{"formula": "Ag1 Na2 P1", "sg": "#63", "case": "Hg_Na, substituted fraction x = 1/16", "xc": "SevenNet-0 (machine-learned potential)", "substitution energy [eV]": 1.0}
{"formula": "Cu2 Sb2 Se5", "sg": "#12", "case": "sheet, 2-layer slab", "xc": "HSE06+D3(BJ)", "theoretical band gap [eV]": 0.0}
{"formula": "Al5 V1", "case": "(10-10) film, film thickness ca. 13 Å, Miller–Bravais indices {11-20} in the hexagonal parent, Tl substitution at the outermost Al positions", "xc": "r²SCAN", "remark": "doubtful", "work function [eV]": 3.9}
{"formula": "Al1 As1 Ga1 P1", "sg": "#119", "xc": "GGA-PBEsol", "density of states within about 0.4 eV of the Fermi level [states/eV per atom]": 0.445, "shear modulus (Hill average) [GPa]": 22.84, "Young's modulus (Hill average) [GPa]": 63.35, "Poisson's ratio (Hill average)": 0.387, "longitudinal speed of sound in a polycrystal [km/s]": 5.056, "transverse speed of sound in a polycrystal [km/s]": 2.172}
{"formula": "CuAl2O4", "sg": "Fd-3m", "case": "Ag substituting for Cu, 1 in 4", "xc": "GGA-PBEsol", "lattice constant a [Å]": 8.153, "mean distance from the doped site to its 4 nearest neighbours [Å]": 2.088, "change in volume per atom [%]": 2.757}
{"formula": "O5 Sr3 Ti1", "sg": "#140", "case": "Na_Sr (10-fold site), substituted fraction x = 1/12", "xc": "r2SCAN+D3(BJ)-ATM", "net spin moment of the cell [μB]": 1, "largest spin moment on one atom [μB]": 0.248}
{"formula": "Ge3 Si4 Sn1", "sg": "#8", "xc": "rSCAN", "remark": "doubtful: it includes the strain energy of another functional's geometry", "formation energy [eV/atom]": 0.1}
{"formula": "Al1 Nb3 Ru4 (110) surface", "sg": "#123", "case": "t_film = 6.5 Å", "xc": "HISS", "density of states within about 0.2 eV of the Fermi level [states/eV per atom]": 0.520}